We ran r²SCAN on DyRh2B2C in No. 139 and found that its electrons per atom (filled shells, Dy 5d) is 1.7, its band centre from the Fermi level (filled shells, Dy 5d) is -3.25 eV, its electrons per atom (filled shells, Rh 4d) is 8.2, its band centre from the Fermi level (filled shells, Rh 4d) is -2.71 eV, its electrons per atom (filled shells, B 2p) is 2.4 and its band centre from the Fermi level (filled shells, B 2p) is -4.59 eV.
When PrCoGa in No. 62 is calculated with r²SCAN, the electrons per atom (filled shells, Pr 5d) is 2.5, the band centre from the Fermi level (filled shells, Pr 5d) is -2.00 eV, the electrons per atom (filled shells, Co 3d) is 7.7, the band centre from the Fermi level (filled shells, Co 3d) is -2.15 eV, the electrons per atom (filled shells, Ga 4s) is 1.2 and the band centre from the Fermi level (filled shells, Ga 4s) is -6.50 eV.
We ran r²SCAN on V6Mn5Ga in No. 71 and found that its electrons per atom (filled shells, V 3d) is 3.9, its band centre from the Fermi level (filled shells, V 3d) is -1.85 eV, its electrons per atom (filled shells, Mn 3d) is 5.8, its band centre from the Fermi level (filled shells, Mn 3d) is -2.45 eV, its electrons per atom (filled shells, Ga 4s) is 1.3 and its band centre from the Fermi level (filled shells, Ga 4s) is -7.20 eV.
When Li4FeNbTe2O12 in No. 1 is calculated with r²SCAN+U, the electrons per atom (filled shells, Fe 3d) is 5.6, the band centre from the valence band top (filled shells, Fe 3d) is -5.43 eV, the electrons per atom (filled shells, Nb 4d) is 2.5, the band centre from the valence band top (filled shells, Nb 4d) is -4.12 eV, the electrons per atom (filled shells, Te 5s) is 0.7 and the band centre from the valence band top (filled shells, Te 5s) is -9.59 eV.
We ran r²SCAN on SrZn2AlGe in I4mm and found that its electrons per atom (filled shells, Ge 4p) is 3.9 and its band centre from the Fermi level (filled shells, Ge 4p) is -2.72 eV.
We ran r²SCAN on CuInGeS4 in No. 82 and found that its electrons per atom (filled shells, Cu 3d) is 9.7, its band centre from the valence band top (filled shells, Cu 3d) is -1.29 eV, its electrons per atom (filled shells, In 5s) is 1.0, its band centre from the valence band top (filled shells, In 5s) is -6.77 eV, its electrons per atom (filled shells, In 5p) is 1.5 and its electrons per atom (filled shells, Ge 4s) is 1.2.
When LaTi2Co2 in No. 139 is calculated with r²SCAN, the electrons per atom (filled shells, La 5d) is 2.5, the band centre from the Fermi level (filled shells, La 5d) is -2.01 eV, the electrons per atom (filled shells, La 4f) is 0.2, the band centre from the Fermi level (filled shells, La 4f) is -1.47 eV, the electrons per atom (filled shells, Ti 3d) is 2.9 and the band centre from the Fermi level (filled shells, Ti 3d) is -1.63 eV.
We ran r²SCAN on Pt2SbS4 in I41/a and found that its electrons per atom (filled shells, Pt 5d) is 8.6, its band centre from the Fermi level (filled shells, Pt 5d) is -3.08 eV, its electrons per atom (filled shells, Sb 5s) is 1.8, its band centre from the Fermi level (filled shells, Sb 5s) is -8.70 eV, its electrons per atom (filled shells, Sb 5p) is 2.4 and its electrons per atom (filled shells, S 3p) is 4.4.
We ran r²SCAN on MnFeCo14 in No. 65 and found that its electrons per atom (filled shells, Mn 3d) is 5.8, its band centre from the Fermi level (filled shells, Mn 3d) is -2.48 eV, its electrons per atom (filled shells, Fe 3d) is 6.7, its band centre from the Fermi level (filled shells, Fe 3d) is -3.33 eV, its electrons per atom (filled shells, Co 3d) is 7.7 and its band centre from the Fermi level (filled shells, Co 3d) is -3.21 eV.
We ran r²SCAN+rVV10 on C6H5AgN2O2S in No. 19 and found that its electrons per atom (filled shells, N 2p) is 3.4, its band centre from the valence band top (filled shells, N 2p) is -4.73 eV, its electrons per atom (filled shells, H 1s) is 0.6, its band centre from the valence band top (filled shells, H 1s) is -6.43 eV, its electrons per atom (filled shells, S 3p) is 3.8 and its band centre from the valence band top (filled shells, S 3p) is -3.69 eV.
When La2Ni in No. 12 is calculated with r²SCAN, the electrons per atom (filled shells, La 5d) is 2.3, the band centre from the Fermi level (filled shells, La 5d) is -1.48 eV, the electrons per atom (filled shells, La 4f) is 0.2, the band centre from the Fermi level (filled shells, La 4f) is -1.31 eV, the electrons per atom (filled shells, Ni 3d) is 8.8 and the band centre from the Fermi level (filled shells, Ni 3d) is -1.98 eV.
When LaVSi3 in P63/mmc is calculated with r²SCAN, the electrons per atom (filled shells, Si 3p) is 2.8 and the band centre from the Fermi level (filled shells, Si 3p) is -3.21 eV.
We ran r²SCAN on CrAlP in No. 107 and found that its electrons per atom (filled shells, Cr 3d) is 5.6, its band centre from the valence band top (filled shells, Cr 3d) is -2.21 eV, its electrons per atom (filled shells, Al 3p) is 2.1, its electrons per atom (filled shells, P 3p) is 3.4 and its band centre from the valence band top (filled shells, P 3p) is -5.38 eV.
We ran r²SCAN on Ta2Fe7 in No. 69 and found that its electrons per atom (filled shells, Ta 5d) is 4.1, its band centre from the Fermi level (filled shells, Ta 5d) is -2.75 eV, its electrons per atom (filled shells, Fe 3d) is 6.7 and its band centre from the Fermi level (filled shells, Fe 3d) is -2.68 eV.
We ran r²SCAN on Ca2In17 in R-3m and found that its electrons per atom (filled shells, In 5s) is 1.2, its band centre from the Fermi level (filled shells, In 5s) is -5.16 eV, its electrons per atom (filled shells, In 5p) is 2.0 and its band centre from the Fermi level (filled shells, In 5p) is -3.15 eV.
We ran r²SCAN+rVV10 on C20H8CoN6S8 in No. 2 and found that its electrons per atom (filled shells, H 1s) is 0.7, its band centre from the valence band top (filled shells, H 1s) is -6.44 eV, its electrons per atom (filled shells, S 3p) is 3.7 and its band centre from the valence band top (filled shells, S 3p) is -4.12 eV.
We ran r²SCAN+rVV10 on BeN6O14 in No. 43 and found that its electrons per atom (filled shells, N 2p) is 2.0, its band centre from the valence band top (filled shells, N 2p) is -8.09 eV, its electrons per atom (filled shells, O 2p) is 4.3 and its band centre from the valence band top (filled shells, O 2p) is -3.80 eV.
When La3CuZn2 in No. 65 is calculated with r²SCAN, the electrons per atom (filled shells, La 5d) is 2.6, the band centre from the Fermi level (filled shells, La 5d) is -1.69 eV, the electrons per atom (filled shells, La 4f) is 0.2, the band centre from the Fermi level (filled shells, La 4f) is -1.13 eV, the electrons per atom (filled shells, Cu 3d) is 9.7 and the band centre from the Fermi level (filled shells, Cu 3d) is -3.03 eV.
We ran r²SCAN on Pd6Ag2Ge in No. 189 and found that its electrons per atom (filled shells, Pd 4d) is 9.4, its band centre from the Fermi level (filled shells, Pd 4d) is -2.46 eV, its electrons per atom (filled shells, Ag 4d) is 9.8, its band centre from the Fermi level (filled shells, Ag 4d) is -4.31 eV, its electrons per atom (filled shells, Ge 4s) is 1.4 and its band centre from the Fermi level (filled shells, Ge 4s) is -9.62 eV.
We ran r²SCAN on Ba3RhIn in No. 12 and found that its electrons per atom (filled shells, Ba 5p) is 6.0, its band centre from the Fermi level (filled shells, Ba 5p) is -14.02 eV, its electrons per atom (filled shells, Rh 4d) is 9.1, its band centre from the Fermi level (filled shells, Rh 4d) is -1.73 eV, its electrons per atom (filled shells, In 5s) is 1.5 and its band centre from the Fermi level (filled shells, In 5s) is -5.06 eV.
When YCrNpO6 in P-31c is calculated with r²SCAN+U, the electrons per atom (filled shells, Y 4d) is 1.0, the band centre from the valence band top (filled shells, Y 4d) is -3.64 eV, the electrons per atom (filled shells, Cr 3d) is 4.1, the band centre from the valence band top (filled shells, Cr 3d) is -2.30 eV, the electrons per atom (filled shells, Np 6d) is 1.6 and the band centre from the valence band top (filled shells, Np 6d) is -4.36 eV.
We ran r²SCAN on Ta2NbGa in No. 123 and found that its electrons per atom (filled shells, Ta 5d) is 3.9, its band centre from the Fermi level (filled shells, Ta 5d) is -2.21 eV, its electrons per atom (filled shells, Nb 4d) is 4.4, its band centre from the Fermi level (filled shells, Nb 4d) is -2.09 eV, its electrons per atom (filled shells, Ga 4s) is 1.0 and its band centre from the Fermi level (filled shells, Ga 4s) is -7.52 eV.
We ran r²SCAN on ScZn5 in No. 12 and found that its electrons per atom (filled shells, Sc 3d) is 2.5, its band centre from the Fermi level (filled shells, Sc 3d) is -1.80 eV, its electrons per atom (filled shells, Zn 3d) is 10 and its band centre from the Fermi level (filled shells, Zn 3d) is -7.59 eV.
When BaAgMnSe3 in No. 11 is calculated with r²SCAN, the electrons per atom (filled shells, Ag 4d) is 9.8, the band centre from the Fermi level (filled shells, Ag 4d) is -4.04 eV, the electrons per atom (filled shells, Ba 5p) is 6.0, the band centre from the Fermi level (filled shells, Ba 5p) is -13.05 eV, the electrons per atom (filled shells, Mn 3d) is 5.3 and the band centre from the Fermi level (filled shells, Mn 3d) is -3.30 eV.
When Ca3AgSn12 in No. 123 is calculated with r²SCAN, the electrons per atom (filled shells, Ag 4d) is 9.9, the band centre from the Fermi level (filled shells, Ag 4d) is -4.78 eV, the electrons per atom (filled shells, Sn 5s) is 1.7, the band centre from the Fermi level (filled shells, Sn 5s) is -6.74 eV, the electrons per atom (filled shells, Sn 5p) is 2.6 and the band centre from the Fermi level (filled shells, Sn 5p) is -2.93 eV.
We ran r²SCAN+rVV10 on C12H16Cu3N16O2 in No. 12 and found that its electrons per atom (filled shells, Cu 3d) is 9.5, its band centre from the valence band top (filled shells, Cu 3d) is -1.62 eV, its electrons per atom (filled shells, C 2p) is 2.5, its band centre from the valence band top (filled shells, C 2p) is -6.31 eV, its electrons per atom (filled shells, O 2p) is 4.3 and its band centre from the valence band top (filled shells, O 2p) is -4.92 eV.
We ran r²SCAN on YPdZnSi2 in No. 119 and found that its electrons per atom (filled shells, Si 3p) is 3.3 and its band centre from the Fermi level (filled shells, Si 3p) is -3.87 eV.
When LaPdP in No. 109 is calculated with r²SCAN, the electrons per atom (filled shells, P 3p) is 3.8 and the band centre from the Fermi level (filled shells, P 3p) is -3.29 eV.
When Pu2RuPt3Si4 in No. 115 is calculated with r²SCAN, the electrons per atom (filled shells, Pt 5d) is 8.8, the band centre from the Fermi level (filled shells, Pt 5d) is -4.73 eV, the electrons per atom (filled shells, Si 3p) is 2.7 and the band centre from the Fermi level (filled shells, Si 3p) is -4.14 eV.
We ran r²SCAN+rVV10 on Ba3BiN in P63/mmc and found that its electrons per atom (filled shells, N 2p) is 4.7 and its band centre from the valence band top (filled shells, N 2p) is -1.29 eV.
When C10H16BrN2S4Sb in No. 2 is calculated with r²SCAN+rVV10, the electrons per atom (filled shells, Br 4p) is 5.6 and the band centre from the valence band top (filled shells, Br 4p) is -0.95 eV.
We ran r²SCAN on YCdIn in No. 186 and found that its electrons per atom (filled shells, Y 4d) is 2.2, its band centre from the Fermi level (filled shells, Y 4d) is -1.98 eV, its electrons per atom (filled shells, Cd 4d) is 9.9, its band centre from the Fermi level (filled shells, Cd 4d) is -9.23 eV, its electrons per atom (filled shells, In 5s) is 1.3 and its band centre from the Fermi level (filled shells, In 5s) is -5.93 eV.